{"compound": "NaCu(SO₄)F", "space_group": "C2/c", "method": "r2SCAN", "calculated direct gap Eg^dir [eV]": 1.68}
{"compound": "C₄H₁₄F₂N₂O₁₀P₂U₂", "space_group": "P1̄", "method": "r2SCAN+rVV10", "centroid of the F-projected phonon DOS [cm⁻¹]": 263}